First-principles data

amorphous InGaZnO4, O atom (neighbours Ga at 1.89 Å (which has 4 O), Zn at 2.11 Å (5 O), In at 2.15 Å (5 O), In at 2.54 Å (6 O); 2.41 Å from the defect) at interstitial H (charge -1; as H on metal; nearest metals Zn at 1.8 Å, Ga at 1.8 Å, In at 2.1 Å, In at 2.7 Å and Zn at 3.1 Å)
functional: LAK on r2SCAN geometries
remark: such values missed their lab check; a learned potential made the glass; usually not the lowest form at this charge; the sign means little, as η is near 1
¹⁷O quadrupolar coupling constant C_Q: 3.41 MHz
asymmetry parameter η of the electric field gradient tensor: 0.91